r2SCAN+rVV10 run on TeSe (No. 139), (112) surface plane, TeSe termination above TeSe finished: surface energy per unit area = 0.22 J/m2
r²SCAN run on intermetallic SrGaSn (No. 194), (0001) surface plane, a half-occupied layer of Sr termination above Sn finished: surface energy per unit area = 0.80 J/m2